Formula, Symmetry, Theory, Bulk modulus K [GPa]
yttrium beryllium iridium oxide Y7BeIr16O48, No. 157, r2SCAN meta-GGA, 144
GaZr2SiTe2, No. 115, r2SCAN meta-GGA, 40
sodium barium oxide Na2Ba3O4, No. 164, r²SCAN+rVV10, 70
TaZn2Ga, I4/mmm, r2SCAN meta-GGA, 131
barium nickel nitride BaNi20N4, No. 123, r2SCAN meta-GGA, 109
tantalum cobalt silicide Ta2Co3Si2, No. 160, r2SCAN meta-GGA, 224
barium calcium osmium silicide BaCa3Os6Si6, No. 99, r2SCAN meta-GGA, 43
KSbO3-type La3Ir3O11, -, r2SCAN meta-GGA, 161